Calculated properties

Calculations on S trapped at a vacancy of Al in RhAl (space group Pm-3m) (S next to 8 Rh and 5 Al) with r2SCAN meta-GGA yield a shortest sulfur-rhodium distance of 2.39 Å, a shortest sulfur-aluminum distance of 2.65 Å and a S offset from the closest perfect-lattice Al position (a vacancy) of 0.38 Å.